SrAu2GeS2Se2 in C2 was studied in SevenNet-0 (machine-learned potential), where its V/N equals 26.4 Å³ per atom.
Within DFT (PBEsol), Ti3FeTe6 in R-3, rhombohedral is found to have a V/N of 22.1 Å³ per atom.